Crystal, Space group, Theory, Bulk modulus B_0 [GPa]
Ca2Sc2Si2O, I4/mmm, SevenNet-l3i5 (machine-learned potential), 71
HfZr2Ti3Nb3Pd3, Cmm2, PET-OMat-S (machine-learned potential), 136
K2YRuO6, Fm-3m, DFT (r2SCAN), 131
WMoRhRu, Pmmm, hybrid DFT (HSE06), 326
BaAuIn3, I4mm, PET-MAD-S 1.6 (machine-learned potential), 52
Na2Ba, P63/mmc, PET-OMAD-S (machine-learned potential), 7
AgGa4AlTe8, P-42m, DFT (PBEsol), 33
In2Al5As4P3, R3m, PET-MAD-S 1.6 (machine-learned potential), 68
VNi6Sn, P4/mmm, DFT (PBEsol), 211
Ti6ZnSn2, P-62m, DFT (PBEsol), 121
TaTiC, Cm, DFT (PBEsol), 232
RuAl2, I4/mmm, DFT (PBEsol), 179
Ta3Mo3Al2C4, P3m1, DFT (PBEsol), 232
LaYHgZn, F-43m, PBEsol+SOC, 63
SrMn2Cl6, P-31m, DFT (PBEsol), 37
ordered NbAs0.25P0.75, C2, DFT (PBEsol), 197
ZrCu2Ga2, I4/mmm, hybrid DFT (HSE06), 123
KLuIn2Br6, R3, PET-OMat-S (machine-learned potential), 12
RbTlO2, R3m, PET-OMAD-S (machine-learned potential), 76
MgLaAg2Zn2, P-3m1, SevenNet-0 (machine-learned potential), 53
Ni2PdGe, P4/mmm, DFT (PBEsol), 207
ordered Zn0.25Cd0.75Te0.75Se0.25, R3m, DFT (PBEsol), 46
AuCuIn2Te4, I-42m, PET-OMAD-S+D3(BJ) (machine-learned potential), 55
Cd6TeSe5, Cm, PET-OMat-S (machine-learned potential), 42
Cu3Ir4Sn2, P-3m1, DFT (PBEsol), 223
BaCa3Be2N4, Amm2, PET-OMAD-S (machine-learned potential), 77
HfTiN2O, I4mm, PET-OMAD-S (machine-learned potential), 164
K2Li2SrP2, R-3m, MACE-MPA-0 (machine-learned potential), 17
TaHfWMo, F-43m, DFT (r2SCAN), 212
GaAl3N3Sb, Amm2, PET-OMat-S (machine-learned potential), 101
LaZnGa2, P4/mmm, SevenNet-0 (machine-learned potential), 59
ordered MgTe0.5Se0.5, P-4m2, DFT (PBEsol), 42